Computed values

At the rev-vdW-DF2 on r2SCAN+rVV10 geometries level, the reaction Si-O + NH3 → Si-NH2 + H-O of one molecule with one Si-O bond in glassy Y₂Si₂O₇ (at a representative 1.64 Å Si–O bond, with the attacked Si coordinated by 4 O, and the leaving O by 1 Si and 2 Y at 121° and 128° to that bond) (remark: barely checked against measurements; a learned potential made the glass; other bonds change too; probably about 0.2 eV too low, to judge by coupled cluster on molecules; the search is unsure in glasses with a metal; the highest of 4 saddles; the H passes by way of another atom; includes the molecule's move from another atom, where it may react more easily; a higher saddle may lie on the way) shows an energy barrier relative to the most stable pre-reaction complex at the bond of 2.21 eV.
At the transition-state theory with Eckart tunneling on ωB97M-V//ωB97X-D3(BJ) level, the exchange reaction AlH(CH₃)₂(g) + SnCl₄(g) → AlH(CH₃)Cl(g) + Sn(CH₃)Cl₃(g) (remark: not checked against measurements; overstated, as the saddle lies below the reactants) shows a high-pressure-limit log₁₀(reaction efficiency per collision) at 100 °C of -5.6, a high-pressure-limit log₁₀(reaction efficiency per collision) at 200 °C of -5.6, a high-pressure-limit log₁₀(reaction efficiency per collision) at 300 °C of -5.6 and a high-pressure-limit log₁₀(reaction efficiency per collision) at 400 °C of -5.5.